ZrSiC₂ (P3m1) | DFT (PBE) | a-axis lattice constant 3.323 Å | cell length c 16.84 Å
FeB-type TiSi (Pnma), (010) surface, 9.1 Å film | DFT (r2SCAN) (remark: doubtful: it includes the strain energy of another functional's geometry) | surface energy γ 2.00 J/m^2
SrAl₄, (100)-oriented film, about 11 Å thick | DFT (PBEsol) | vacuum work function 3.73 eV
TaMoS₄ (P6̄m2), neutral molybdenum-site vacancy, under +1% of biaxial strain in the (0001) plane, 24-atom cell, from the pure elements | PBE+D3(BJ) | formation energy E_f 6.76 eV